* strontium dioxide (SrO2) (#71), (010) surface, 10.9 Å thick film: MACE-MPA-0 (machine-learned potential) γ_surf 0.9 J/m²
* lead(IV) oxide (PbO2) (#62), (001) surface, 14.1 Å thick film: r²SCAN (remark: doubtful: the cells may differ in a second way, such as a distortion that only some of them made, so their differences needn't come from the stated change) γ_surf 1.1 J/m²
* Al6AgNiPt2 (11-20) surface (#156), 6.3 Å thick film: r²SCAN γ_surf 1.5 J/m²
* SnNbTa (100) surface (#107), 8.8 Å thick film: PBEsol γ_surf 2.3 J/m²
* Zn2Ni3Zr (10-10) surface (#164), 7.2 Å thick film: MACE-MPA-0 (machine-learned potential) γ_surf 1.6 J/m²
* InTiHf3 (001) surface (#63), 6.5 Å thick film: PET-OMAD-S (machine-learned potential) γ_surf 1.6 J/m²
* TaSiP (P4/nmm), (100) surface, 5.1 Å film: HSE06 (remark: doubtful: it includes the strain energy of another functional's geometry) γ_surf 2.4 J/m²
* zinc(II) oxide (ZnO) (#62), (001) surface, 10.4 Å thick film: HSE06 γ_surf 0.6 J/m²
* Li2CaGe (Fm-3m), (110) surface, 6.9 Å film: PBEsol γ_surf 0.9 J/m²
* IrY2Si (010) surface (#38), 6.2 Å thick film: PBEsol γ_surf 1.5 J/m²
* Au4RhY5 (110) surface (#123), 7.5 Å thick film: r²SCAN γ_surf 1.1 J/m²
* ZnNi2PdSc4 (10-10) surface (#166), 5.2 Å thick film: HSE06 (remark: doubtful: it includes the strain energy of another functional's geometry) γ_surf 1.4 J/m²
* Cu3NiPt2 (100) surface (#12), 15.6 Å thick film: LDA (remark: doubtful: it includes the strain energy of another functional's geometry) γ_surf 2.4 J/m²
* CdMg4Te5 (11-20) surface (#160), 4.6 Å thick film: PET-MAD-S 1.6 (machine-learned potential) γ_surf 0.3 J/m²
* K2SnBr4 (C2/m), (100) surface, 12.4 Å film: HSE06 γ_surf 0.1 J/m²
* Bi2Y2Ba2S (100) surface (#139), 10.3 Å thick film: HSE06 (remark: doubtful: it includes the strain energy of another functional's geometry) γ_surf 0.5 J/m²
* SnAg2Y2 (100) surface (#127), 11.4 Å thick film: PET-OMat-S (machine-learned potential) γ_surf 0.8 J/m²
* Pt4Rh3Ru2 (001) surface (#12), 11.6 Å thick film: HSE06 (remark: doubtful: it includes the strain energy of another functional's geometry) γ_surf 2.1 J/m²
* AuMn4C2As (11-20) surface (#187), 7.4 Å thick film: r²SCAN γ_surf 1.5 J/m²
* Sn2Al2Sr3 (100) surface (#71), 11.1 Å thick film: PET-OMat-S (machine-learned potential) γ_surf 0.7 J/m²
* Ir6Ta7 (10-11) surface (#166), 4.5 Å thick film: HSE03 (remark: doubtful: it includes the strain energy of another functional's geometry) γ_surf 3.0 J/m²
* Hf4AuZnC2 (P-6m2), (11-20) surface, 6.5 Å film: PET-OMAD-S (machine-learned potential) γ_surf 2.1 J/m²
* InTa4Se4S4 (001) surface (#216), 5.2 Å thick film: r²SCAN γ_surf 0.4 J/m²
* InCaF6 (001) surface (#225), 8.6 Å thick film: LDA (remark: doubtful: it includes the strain energy of another functional's geometry) γ_surf 0.4 J/m²
* ZnPtSr (11-20) surface (#194), 4.3 Å thick film: r²SCAN γ_surf 0.9 J/m²
* AgAuAl2O4 (P-6m2), (11-20) surface, 4.3 Å film: SevenNet-l3i5 (machine-learned potential) γ_surf 1.2 J/m²
* Ag2HgGeSe4 (I-42m), (100) surface, 8.8 Å film: HSE06 (remark: doubtful: it includes the strain energy of another functional's geometry) γ_surf 0.4 J/m²
* GaPt4Sc5 (110) surface (#123), 9.3 Å thick film: PBEsol γ_surf 1.3 J/m²
* Er2Mg (001) surface (#139), 6.6 Å thick film: PBEsol+U (remark: doubtful) γ_surf 1.5 J/m²
* SnCd2Pb2Se5 (11-20) surface (#166), 4.2 Å thick film: r²SCAN γ_surf 0.2 J/m²
* InSc4C2S (11-20) surface (#187), 5.0 Å thick film: LDA (remark: doubtful: it includes the strain energy of another functional's geometry) γ_surf 1.8 J/m²
* TlBaSb (10-10) surface (#186), 8.4 Å thick film: WC (remark: doubtful: it includes the strain energy of another functional's geometry) γ_surf 0.7 J/m²